Calculated properties

GaN(0001), with NH2 on three in four of the top Ga atoms and NH3 on the rest, after replacing 5.7 NH2 per nm² by Br, 1.05 nm² cell by r²SCAN+rVV10 (remark: a rebuilt layer, which a real surface needn't reach; the polar slab has an unscreened field) -> mean Bader charge before the modification (lifted surface Ga bonded to 1 Br of the added atoms) 1.67 e, mean Bader charge after the modification (lifted surface Ga bonded to 1 Br of the added atoms) 1.66 e